DFT results

Q: What does GW (G0W0 from r2SCAN) give for Pb2HgCl6 in P-62m (start: r²SCAN)?
A: The theoretical band gap is 3.8 eV.

Q: What does DFT (r2SCAN) give for LaMg2Ga2 in I4/mmm?
A: The density is 4.74 g/cm³, the energy above competing phases is -20 meV/atom, the cohesive energy is 3.13 eV/atom and the states at Fermi level is 0.33 per eV per atom.

Q: What does HSEsol give for BaZnI4 in I41/a?
A: The formation energy is -1.3 eV/atom.

Q: What does HSE06+D3 give for MgPtO2(OH)2 in Pm?
A: The formation energy is -1.3 eV/atom.

Q: What does r2SCAN+rVV10 give for Hg2S in Pnma?
A: The density is 9.41 g/cm³, the energy above competing phases is 79 meV/atom and the cohesive energy is 1.60 eV/atom.

Task: estimate the DFT (r2SCAN) result for inverse spinel Mg2SnO4 in Imma.
Answer: bulk modulus 147 GPa

Task: estimate the DFT (PBE) result for LuS2 in P21/c.
Answer: net magnetic moment 0.0 μB/atom

Q: What does r2SCAN+U give for FeB2O3F2 in C2?
A: The density is 3.50 g/cm³ and the energy above competing phases is 61 meV/atom.

Q: What does DFT (r2SCAN) give for Hg7F13 in I4/mmm?
A: The volume is 15 Å³/atom.

Task: estimate the DFT (r2SCAN) result for Ni12Si5 in I4/m.
Answer: mismatch between the filled Ni d states and palladium's 0.33 eV

Task: estimate the r2SCAN+U result for NaSrFeIrO6 in R3.
Answer: volume 13 Å³/atom

Q: What does hybrid DFT (HSE06) give for SrBiO2Br in P21/m?
A: The theoretical least direct gap is 4.92 eV.